First-principles data

With DFT-PBEsol, we obtain for CoRh₃As₄ [Pm, monoclinic] a formation energy of -0.46 eV atom⁻¹.